When Sc4PtPd2Zn (C2/m) is calculated with HISS, the calculated energy band gap is 0.0 eV.
We ran HSE06 on the (10-10) face of TaMo5 (P-3m1) (7.7 Å thick film) and found that its average DOS within approximately ±0.2 eV of the Fermi level is 0.621 states/eV per atom.